First-principles data

A surface Si atom (bonded to 3 N, and to N of the adsorbate; 0.2 Å above the adsorbate-free surface's top heavy atom) beside intact adsorbed aniline on bare β-Si3N4(10-10) (coverage 0.76 per nm²) was studied in HSE06 ΔSCF on r2SCAN+rVV10 geometries (remark: its lab check passed, but had no case like this; at best metastable, as a reacted form is lower; a bond of the surface opens), where its Si 2p3/2 binding energy (referenced to the vacuum level of the adsorbate-free surface, calibrated to one measured line) equals 108.38 eV and its E_B(Si 2p3/2) − E_B(substrate Si 2p3/2) equals 0.95 eV.